Y4Pt4Sn3Ge [P-43m, cubic] by DFT-r2SCAN → energy of formation -1.10 eV per atom
Rb2ZnNiCl6 [P-3m1, trigonal] by MACE-MPA-0+D3(BJ) (machine-learned potential) → energy of formation -1.54 eV per atom
GeSi4C [Imm2, orthorhombic] by DFT (LDA) (remark: doubtful: it includes the strain energy of another functional's geometry) → energy of formation 0.27 eV per atom
ZrTi2N3 [Immm, orthorhombic] by PET-OMat-S (machine-learned potential) → energy of formation -1.75 eV per atom
W2Mo5 [C2/m, monoclinic] by MACE-MPA-0 (machine-learned potential) → energy of formation 0.00 eV per atom
CdSnP2 [P3m1, trigonal] by PET-OMAD-S (machine-learned potential) → energy of formation -0.01 eV per atom [measured: CdSnP2 (I-42d): formation enthalpy -89.8 kJ/mol]
MgGeTi2O6 [R3, rhombohedral] by DFT (LDA) (remark: doubtful: it includes the strain energy of another functional's geometry) → energy of formation -2.90 eV per atom
Pt2Ni3 [C2/m] by DFT (LDA) → energy of formation -0.04 eV per atom
SnGeSi2O8 [P1] by SevenNet-0 (machine-learned potential) → energy of formation -2.10 eV per atom
BiSbSe2Te [R-3m] by SevenNet-0+D3(BJ) (machine-learned potential) → energy of formation -0.29 eV per atom
KLaTi2O6 [I-42m] by DFT-PBE → energy of formation -3.03 eV per atom
Co2Ni3Cu [Cm, monoclinic] by rSCAN (remark: doubtful: it includes the strain energy of another functional's geometry) → energy of formation 0.05 eV per atom
Hf2TiNiSi4 [Pm] by DFT-r2SCAN → energy of formation -0.55 eV per atom
In3Ga2AlN6 [P3m1, trigonal] by PET-MAD-S 1.6 (machine-learned potential) → energy of formation -0.46 eV per atom
PtSeTe [P3m1, trigonal] by PET-OMAD-S (machine-learned potential) → energy of formation -0.39 eV per atom
GeCSi2O8 [P3, trigonal] by MS2 (remark: doubtful: it includes the strain energy of another functional's geometry) → energy of formation -1.90 eV per atom
Sn2TeSSe2 [P2/m, monoclinic], atomically thin sheet, 1-layer by optB88-vdW (remark: doubtful: it includes the strain energy of another functional's geometry) → energy of formation -0.21 eV per atom
Ga2AlPAs2 [C2, monoclinic] by DFT (LDA) → energy of formation -0.42 eV per atom
YBiAlGaO6 [R3] by DFT-PBE (remark: doubtful: it includes the strain energy of another functional's geometry) → energy of formation -2.32 eV per atom
Ge7C [P-43m, cubic] by DFT-PBEsol (remark: doubtful: it includes the strain energy of another functional's geometry) → energy of formation 0.31 eV per atom
Mg3Cd2ZnO6 [C2/m] by r2SCAN+D3(BJ) (remark: doubtful: it includes the strain energy of another functional's geometry) → energy of formation -2.17 eV per atom
TiNbSi4 [F222, orthorhombic] by DFT-PBEsol → energy of formation -0.67 eV per atom
MnCoP [P-62m, hexagonal] by MACE-MPA-0 (machine-learned potential) → energy of formation -0.65 eV per atom
BiSbSe3, atomically thin sheet by LAK (remark: doubtful: it includes the strain energy of another functional's geometry) → energy of formation -0.24 eV per atom
ordered Sr0.125Ca0.875 [P-6m2, hexagonal] by DFT (LDA) → energy of formation 0.01 eV per atom
Ni3Al4 [C2/m, monoclinic] by DFT-PBEsol → energy of formation -0.39 eV per atom
NiSePS2 [C2], sheet, 1 layer by MACE-MPA-0 (machine-learned potential) (remark: doubtful: it includes the strain energy of another functional's geometry) → energy of formation -0.17 eV per atom
Nb4TaC2N3 [Pm, monoclinic] by DFT-r2SCAN (remark: doubtful: it includes the strain energy of another functional's geometry) → energy of formation -0.96 eV per atom
NbTi3Si2Ge2 [Pmmm, orthorhombic] by PET-OMat-S (machine-learned potential) → energy of formation -0.45 eV per atom
GaInAsBi [R3m] by WC (remark: doubtful: it includes the strain energy of another functional's geometry) → energy of formation -0.07 eV per atom
Sc2BiSbSe4Te2 [Cm, monoclinic] by PET-OMat-S+D3(BJ) (machine-learned potential) → energy of formation -0.94 eV per atom
LiSnNO [Pca2_1, orthorhombic] by DFT-PBEsol → energy of formation -1.01 eV per atom